Computed values

crystal & space group & case & functional & remark & defect formation energy [eV] \\
\hline
monoclinic ordered GaP0.25As0.75 & No. 6 & neutral vacancy on the P sublattice (V_{P}) (site 1 of 2), 32-atom host supercell, chemical potentials taken from the elemental phases & DFT (PBEsol) & - & 3.0 \\
trigonal ordered Ge0.25Si0.75 & No. 157 & neutral Li interstitial (Li_{i}), Si-rich limit, 72-atom supercell & r2SCAN meta-GGA & - & 0.3 \\
monoclinic Al2In2N3P & No. 6 & neutral Al antisite on the In site (Al_{In}) (next to 2 N and 2 P), (001) biaxial strain ε = -2.4% (indexed on the ordered crystal's axes), 32 atoms per cell, elemental reference states & optB88-vdW & doubtful: it includes the strain energy of another functional's geometry & -3.8 \\
tetragonal HgSiTe4Tl2 & No. 121 & neutral H interstitial (H_{i}), 32-atom host supercell, chemical potentials taken from the elemental phases & vdW-DF-cx & doubtful: it includes the strain energy of another functional's geometry & 0.7 \\
Ir5GaAl4 & P4/mmm & neutral Al vacancy (site 2 of 2), 40-atom cell, from the pure elements & MACE-MPA-0 (machine-learned potential) & - & 2.5 \\
orthorhombic La3Sb4Y & No. 65 & neutral vacancy on the La sublattice (V_{La}) (site 1 of 2), 32-atom host supercell, chemical potentials taken from the elemental phases & DFT-LDA & doubtful: it includes the strain energy of another functional's geometry & 5.5 \\
Sr2SnGe2 & P4/mbm & neutral Ge-on-Sn antisite, 30-atom cell, from the pure elements & r²SCAN+SOC & doubtful: it includes the strain energy of another functional's geometry & 0.6 \\
rhombohedral B5Ga2P6Sb & No. 160 & neutral vacancy on the Ga sublattice (V_{Ga}) (4-fold site), 42-atom host supercell, chemical potentials taken from the elemental phases & PET-OMAD-S (machine-learned potential) & - & 1.6 \\
Ba2Ag4Sn3Bi & P-4m2 & neutral Ag-on-Sn antisite (5-fold site), 30-atom cell, from the pure elements & DFT-LDA & doubtful: it includes the strain energy of another functional's geometry & 1.2 \\
LaInAl & P-6m2 & neutral Al-on-La antisite, 36-atom cell, from the pure elements & PET-OMAD-S (machine-learned potential) & doubtful: the cell's symmetry or starting geometry may have kept it from a lower structure & 1.4 \\
trigonal CdTe6Zn5 & No. 156 & neutral vacancy on the Te sublattice (V_{Te}) (site 5 of 6), 36-atom host supercell, chemical potentials taken from the elemental phases & DFT (PBEsol) & - & 3.0 \\
tetragonal C6HfTa5 & No. 123 & neutral vacancy on the C sublattice (V_{C}) (site 2 of 4), 48-atom host supercell, chemical potentials taken from the elemental phases & PET-MAD-S 1.6 (machine-learned potential) & - & 0.9 \\
tetragonal CoMoNi2Si5 & No. 119 & neutral Mo antisite on the Co site (Mo_{Co}), 45-atom host supercell, chemical potentials taken from the elemental phases & r²SCAN-L & doubtful: it includes the strain energy of another functional's geometry & 2.1 \\
trigonal ordered Ta1.75Nb0.25N & No. 156 & neutral vacancy on the Ta sublattice (V_{Ta}) (site 6 of 7), 48-atom host supercell, chemical potentials taken from the elemental phases & r2SCAN meta-GGA & - & 2.3 \\
W3MoS2Te6 & Pmm2 & neutral W vacancy (site 3 of 3), 24-atom cell, from the pure elements & r2SCAN meta-GGA & doubtful: it includes the strain energy of another functional's geometry & 2.3 \\
In4GaAlP6 & P3m1 & neutral In vacancy (site 1 of 4), 48-atom cell, from the pure elements & DFT (PBEsol) & doubtful & 3.8 \\